According to DFT (PBEsol), SnGe2SiO8 (Immm) ([001] axis strained uniaxially by +4.5%) has a CBM effective mass of 0.25 mₑ.
At the PBE+D3(BJ) level, AlB7N8 (Pmm2) (at 3 GPa) shows a CBM effective mass of 0.52 mₑ.
At the LAK level, arsenous iodide (R-3) ([1-100] axis strained uniaxially by +1%) shows a CBM effective mass of 0.72 mₑ.
At the DFT (LDA) level, Al4TeSe2S (R3m) shows a CBM effective mass of 0.42 mₑ.
At the DFT (PBEsol) level, a sheet of InS (+1.6% uniaxial strain in its plane, at right angles to a shortest lattice vector) shows a CBM effective mass of 0.23 mₑ.
At the r2SCAN+D3(BJ) level, Al4TeSeS2 (P3m1) (1.5 GPa) (remark: doubtful) shows a CBM effective mass of 0.73 mₑ.
According to LAK, barium aluminum tantalate (P4/mmm) ((100) in-plane biaxial strain of +2%) (remark: doubtful) has a CBM effective mass of 0.48 mₑ.
According to DFT (PBE), 3R-copper aluminum dioxide ((0001) in-plane biaxial strain of -0.8%) has a CBM effective mass of 0.69 mₑ.